Computed values

Compound, Symmetry, Functional, Result
Fr5PaSe5, #12, r2SCAN+rVV10, calculated direct band gap 1.61 eV; calculated band gap with SOC 1.38 eV; calculated lowest direct bandgap including spin-orbit interaction 1.38 eV
Y4Zn2In5, #10, r2SCAN meta-GGA, EFG tensor eigenvalue Vzz for Zn -2.73 ×10²¹ V/m²; zinc electric field gradient (EFG) asymmetry parameter 0.30; magnitude of the Zn quadrupole coupling constant 8.06 MHz; highest NQR transition frequency for Zn 2.38 MHz